When the removal of one surface atom as AlCl(g) on initially bare Al(111), after adsorbing 10.9 Cl per nm² (0.83 nm² cell) is calculated with RPBE//r2SCAN+rVV10 (remark: not checked against measurements; a rebuilt layer, which a real surface needn't reach; an upper bound), the E_removal (easiest site found, any ligands from the surface) is 1.34 eV.